DFT results

Calculations on monoclinic K₂Ag₂SnSe₄ (potassium silver tin selenide) in P2/c with G0W0 from r2SCAN yield a calculated Eg,dir − Eg (G0W0, no excitonic effects) of 0.00 eV.
With G0W0 from r2SCAN, we obtain for orthorhombic Cs₂HfO₃ (cesium hafnium oxide) in Cmcm a calculated Eg,dir − Eg (G0W0, no excitonic effects) of 0.02 eV.
Calculations on tetragonal SrB₂Se₄ in I422 with G0W0 from r2SCAN yield a calculated Eg,dir − Eg (G0W0, no excitonic effects) of 0.29 eV.
Calculations on monoclinic AlTaO₄ (aluminum tantalum oxide) in C2/m with G0W0 from r2SCAN yield a calculated Eg,dir − Eg (G0W0, no excitonic effects) of 0.31 eV.
Calculations on orthorhombic Ag₂MgScF₇ (silver magnesium scandium fluoride) in Imm2 with G0W0 from r2SCAN yield a calculated Eg,dir − Eg (G0W0, no excitonic effects) of 0.10 eV.
Calculations on monoclinic C₇H₄OClF in P2₁/c with G0W0 from r2SCAN yield a calculated Eg,dir − Eg (G0W0, no excitonic effects) of 0.04 eV.
With G0W0 from r2SCAN, we obtain for SrAl4O7 in C2/c a calculated Eg,dir − Eg (G0W0, no excitonic effects) of 0.00 eV.
Calculations on orthorhombic Y₂WO₆ (yttrium tungsten oxide) in P2₁2₁2₁ with G0W0 from r2SCAN yield a calculated Eg,dir − Eg (G0W0, no excitonic effects) of 0.06 eV.
With G0W0 from r2SCAN, we obtain for monoclinic BSe₂ in P2₁/c a calculated Eg,dir − Eg (G0W0, no excitonic effects) of 0.07 eV.
With G0W0 from r2SCAN, we obtain for orthorhombic La₂MoO₆ (lanthanum molybdenum oxide) in P2₁2₁2₁ a calculated Eg,dir − Eg (G0W0, no excitonic effects) of 0.00 eV.
Calculations on Sc2TiO5 in Cmcm with G0W0 from r2SCAN yield a calculated Eg,dir − Eg (G0W0, no excitonic effects) of 0.08 eV.
Calculations on monoclinic BaAl₄Se₇ (barium aluminum selenide) in Pc with G0W0 from r2SCAN yield a calculated Eg,dir − Eg (G0W0, no excitonic effects) of 0.00 eV.
Calculations on monoclinic ZrSi₂O₆ in C2/c with G0W0 from r2SCAN yield a calculated Eg,dir − Eg (G0W0, no excitonic effects) of 0.13 eV.
With G0W0 from r2SCAN, we obtain for pyrochlore La2Hf2O7 in Fd-3m a calculated Eg,dir − Eg (G0W0, no excitonic effects) of 0.00 eV.
Calculations on RbLiP2O6 in Fdd2 with G0W0 from r2SCAN yield a calculated Eg,dir − Eg (G0W0, no excitonic effects) of 0.00 eV.
With G0W0 from r2SCAN, we obtain for wolframite TaInO₄ a calculated Eg,dir − Eg (G0W0, no excitonic effects) of 0.21 eV.
Calculations on tetragonal TiSn₂O₆ (titanium tin oxide) in P4₂/mnm with G0W0 from r2SCAN yield a calculated Eg,dir − Eg (G0W0, no excitonic effects) of 0.00 eV.
Calculations on trigonal Ca₆N₃I₂F in P-3m1 with G0W0 from r2SCAN yield a calculated Eg,dir − Eg (G0W0, no excitonic effects) of 0.02 eV.
With G0W0 from r2SCAN, we obtain for tetragonal AuGaI₄ (gold gallium iodide) in I-4 a calculated Eg,dir − Eg (G0W0, no excitonic effects) of 0.00 eV.
Calculations on hexagonal SrIn₂P₂ (strontium indium phosphide) in P6₃/mmc with G0W0 from r2SCAN yield a calculated Eg,dir − Eg (G0W0, no excitonic effects) of 0.00 eV.
With G0W0 from r2SCAN, we obtain for K2ZnTe2 in Ibam a calculated Eg,dir − Eg (G0W0, no excitonic effects) of 0.13 eV.
With G0W0 from r2SCAN, we obtain for orthorhombic HgTlSbTe₃ in Cmc2₁ a calculated Eg,dir − Eg (G0W0, no excitonic effects) of 0.23 eV.
With G0W0 from r2SCAN, we obtain for triclinic Na₄SiO₄ in P-1 a calculated Eg,dir − Eg (G0W0, no excitonic effects) of 0.09 eV.
With G0W0 from r2SCAN, we obtain for orthorhombic Zr₃WN₆ (zirconium tungsten nitride) in Cmc2₁ a calculated Eg,dir − Eg (G0W0, no excitonic effects) of 0.32 eV.